DFT results

1. α-cristobalite SiO2(101) with 4.9 Q³ silanols/nm², N atom (in a molecule with no bond to the surface; bonded to 2 H and N; accepting an H bond from O) of intact adsorbed MeNHNH2, surface coverage 0.61 nm⁻²: HSE06 ΔSCF on r²SCAN+rVV10 geometries (remark: its lab check passed, but had no case like this) N 1s core-level binding energy (CLBE, from the surface's pre-adsorption vacuum level, aligned to one measured peak) 406.49 eV